Calculated properties

According to PBEsol, WCu2 (I4/mmm) has a cell volume per atom of 13 Å³/atom.